Computed values

| formula | system | method | remark | Hf 4f7/2 core-level shift with respect to the substrate line [eV] | initial-state term of ΔEB(Hf 4f7/2) relative to the substrate line [eV] | final-state relaxation term in BE(Hf 4f7/2) − BE(substrate Hf 4f7/2) [eV] |
|---|---|---|---|---|---|---|
| amorphous HfO2 with 6.7 OH per nm² | surface Hf atom (bonded to 6 O, and to N of the adsorbate; 3.2 Å below the adsorbate-free surface's top heavy atom) beside intact adsorbed MeNH2, coverage 0.84 per nm² | r²SCAN ΔSCF on r²SCAN+rVV10 geometries | its lab check passed, but had no case like this; one small patch, and a learned potential made the glass; less sure for a transition metal in a compound | 0.21 | 0.12 | 0.09 |